First-principles data

Task: estimate the PBEsol result for MnZn(110) (Pm$\bar{3}$m) (film thickness 4.2 Å).
Answer: E$_{vac}$ − E$_{F}$ 4.47 eV

Q: What does LDA give for AgAl(11$\bar{2}$0) (R$\bar{3}$m) (film thickness 7.4 Å)?
A: The E$_{vac}$ − E$_{F}$ is 4.60 eV.

Q: What does r2SCAN give for AgCoNiAl$_{3}$(11$\bar{2}$0) (P3m1) (film thickness 6.3 Å)?
A: The E$_{vac}$ − E$_{F}$ is 4.78 eV.

Task: estimate the PBE+D3(BJ) result for a two-dimensional crystal of monoclinic Mo3ReS5Te3 (Cm) (1 layer) (remark: doubtful).
Answer: E$_{vac}$ − E$_{F}$ 4.74 eV

Q: What does PBEsol give for the (10-10) surface of CoNiSi4 (R-3m) (4.4 Å film)?
A: The E$_{vac}$ − E$_{F}$ is 4.62 eV.

Q: What does LDA give for a sheet of Sn2TeS2Se (Cm) (1 layer) (remark: doubtful)?
A: The E$_{vac}$ − E$_{F}$ is 5.48 eV.

Q: What does RPBE give for WMoN$_{2}$(110) (Pmm2) (film thickness 9.1 Å)?
A: The E$_{vac}$ − E$_{F}$ is 3.66 eV.

Task: estimate the PBEsol result for IrPtSi$_{2}$(010) (Pmc2$_{1}$) (film thickness 12.0 Å).
Answer: E$_{vac}$ − E$_{F}$ 4.76 eV

Q: What does LDA give for copper diselenide(001) (Pa$\bar{3}$) (film thickness 6.0 Å)?
A: The E$_{vac}$ − E$_{F}$ is 5.43 eV.

Q: What does PBEsol give for W$_{2}$MoSi$_{6}$(001) (C222) (film thickness 6.6 Å)?
A: The E$_{vac}$ − E$_{F}$ is 4.35 eV.

Q: What does PBEsol give for HfTiN$_{2}$(11$\bar{2}$0) (P$\bar{6}$m2) (film thickness 9.1 Å)?
A: The E$_{vac}$ − E$_{F}$ is 3.91 eV.

Q: What does PBE give for PtNiSi$_{2}$(110) (Pmc2$_{1}$) (film thickness 9.0 Å)?
A: The E$_{vac}$ − E$_{F}$ is 4.79 eV.